Simulation summary

Formula, System, Theory, Remark, "E_a(from adsorbed state, 250 °C) in the Arrhenius rate law [eV]", "lg(k/s⁻¹) for the reaction starting from the adsorbed state, 250 °C", log10 of the reverse rate constant in s⁻¹ at 250 °C, lg of the reactive collision probability at the surface at 250 °C
"methylated a-SiO2 slab modeling SiOCH, bearing 2.8 Si-CH3 groups and 1.4 OH groups per nm²", "reaction O-H* + SiMe2Cl2 → O-SiMe2Cl* + HCl (SiMe2Cl2 = dichlorodimethylsilane), A = 1.45 nm², P = 10 Pa", transition-state theory on rev-vdW-DF2//r2SCAN+rVV10, this method missed its lab check on sticking probabilities; one patch of a glass that a learned potential made; the slab may have a lower form, 1.10, 1.0, -0.7, -11.0